DFT results

Formula & Space group & Method & Energy of mixing from Ag2In2GeO6 and Ag2Ga2GeO6 in the C2/m structure [meV/atom] \\
\hline
Ag$_2$InGaGeO$_6$ & C2 & SCAN & 14.56 \\